1. (NH)_S defect in isolated 1L 1T-SnS2: HSE06 equilibrium charge state at midgap 0.00 e, single stable charge state 0.00 e
2. vacancy on an inner site of N in free-standing monolayer WSi2N4: HSE06 equilibrium charge state at midgap 0.00 e, upper limit of the stable charge-state range 1 e, lowest stable charge state -1 e